Crystal; Method; Remark; W_sep [J/m^2]
P63/mmc C(0001) on P63/mmc WS2(0001); r2SCAN+rVV10; this method failed a lab check: work of separation; 0.37